Calculated properties

With r²SCAN, we obtain for a neutral Zr antisite on the Ni site (4-fold site) in Zr4Ni7Ge6 in Im-3m, No. 229 (34-atom host supercell) a density of states within about 0.4 eV of the Fermi level of 0.708 states/eV per atom.

With HSE06, we obtain for LiMgInO3 (010) in Imm2, No. 44 (8.6 Å thick film) an ionization potential of 6.3 eV.

With r²SCAN, we obtain for Hf3N (10-10) in R-3c, No. 167 (8.0 Å thick film) a surface energy of 2.3 J/m2.

With HSE06, we obtain for a Cu dopant on an Ag site in ordered Ag2S0.5Se0.5 in P4mm, No. 99 (site fraction 1/16) a computed widest gap near the Fermi level of 1.730 eV and a computed gap between filled and empty levels of 1.730 eV.

Calculations on CrPt6Au in P4/mmm, No. 123 with PBEsol+DMFT yield a largest lasting moment of a d shell in the paramagnet of 3.326 μB and a largest instantaneous moment of a d shell of 3.611 μB.

Calculations on P substituting for S (site 1 of 8) in Hf2ZrNbS8 in P3m1 (1 in 24) with r²SCAN (remark: doubtful: it includes the strain energy of another functional's geometry) yield a substitution energy of 2.9 eV.

Calculations on a P dopant on a Ge site in GeSi5 in C2, No. 5 (site fraction 1/8) with LDA yield a computed widest gap near the Fermi level of 0.332 eV and a computed gap between filled and empty levels of 0.000 eV.

Calculations on the (001) surface of Ag2ZnF5 in Cmcm (5.3 Å film) with HSE06 yield a computed band gap of 0.0 eV.

With LDA, we obtain for NaLiZnTe2 (11-20) in P3m1, No. 156 (8.8 Å thick film) an ionization potential of 5.2 eV.

With HSE06, we obtain for an Al dopant on a Ge site in manganese germanium nitride (MnGeN2) in Pna2_1, No. 33 (site fraction 1/8) (remark: doubtful) a net spin moment of the cell of 0.000 μB and a largest spin moment on one atom of 4.371 μB.

Calculations on BaAg3Sb2 in C2/m, No. 12 with r2SCAN+SOC (remark: doubtful: it includes the strain energy of another functional's geometry) yield a formation energy of -0.5 eV/atom.

Calculations on ThP2S6 (101) in P4_2/m, No. 84 (11.3 Å thick film) with PBEsol yield a surface energy of 0.3 J/m2.

Calculations on W2TiMoS8 in P3m1, No. 156 with GFN1-xTB (tight binding) yield a density of states within about 0.4 eV of the Fermi level of 0.259 states/eV per atom.

Calculations on ordered Na0.5Li0.5BeAs in P-3m1, No. 164 with PET-OMAD-S+D3(BJ) (machine-learned potential) (remark: without LO-TO splitting) yield a highest zone-center phonon of 611 cm-1.

Calculations on Mg3LaAl8 in P3m1, No. 156 with r²SCAN yield a formation energy of -0.1 eV/atom.

With optPBE-vdW, we obtain for a neutral Fe antisite on the Si site in triiron silicide (Fe3Si) in P4/mmm, No. 123 (supercell of 32 atoms, under iron-rich conditions) (remark: doubtful: it includes the strain energy of another functional's geometry) a formation energy of 0.3 eV.